First-principles data

| formula | symmetry | method | remark | result |
|---|---|---|---|---|
| LaCu2 (10-11) deposited on ScB12 (100) | - | r²SCAN+rVV10 | - | ideal work of separation (W_sep) 3.17 J m-2; shortest interatomic distance across the interface 2.00 Å; work function difference (LaCu2 minus ScB12) -2.25 eV |
| P42/nmc Nb4O5(100) on F-43m ZnS(110) | - | r²SCAN+rVV10 with HSE06 band edges | this method failed a lab check: a barrier's change between two metals on one substrate | n-type barrier height 1.43 eV; p-type barrier height 1.98 eV |
| P63mc GaN(11-20) on Pca21 Bi2MoO6(100) | - | r²SCAN+rVV10 | - | ideal work of separation (W_sep) 1.95 J m-2; shortest interatomic distance across the interface 1.87 Å; potential step due to the interface dipole -0.641 eV |
| Ag3Sn (100) deposited on InF3 (01-12) | - | r²SCAN+rVV10 | this method failed a lab check: work of separation | ideal work of separation (W_sep) 0.777 J m-2 |
| La2Ru2Si2O | P-4m2 | DFT (PBEsol) | - | B0 92 GPa |
| BaSnO3 (110) on ScNbO4 (110), lattice match 2 | - | r²SCAN+rVV10 with HSE06 band edges | - | valence-band edge of BaSnO3 above that of ScNbO4 0.0632 eV; conduction-band edge of BaSnO3 above that of ScNbO4 -2.49 eV |
| YScO3 (110) on WS2 (0001) | - | r²SCAN+rVV10 with HSE06 band edges | - | valence-band edge of YScO3 above that of WS2 -0.638 eV; conduction-band edge of YScO3 above that of WS2 4.16 eV |
| In (101) deposited on Ag2MoO4 (111) | - | r²SCAN+rVV10 | this method failed a lab check: work of separation | ideal work of separation (W_sep) 1.30 J m-2 |